Q: What does optB88-vdW//rev-vdW-DF2 give for the reaction RuO(CH2CHCH2)* → Ru(CH2CHCH2)* + O* on Ru(0001) (remark: this method puts whole depositions too far uphill)?
A: The reaction energy (each species adsorbed separately) is -0.39 eV.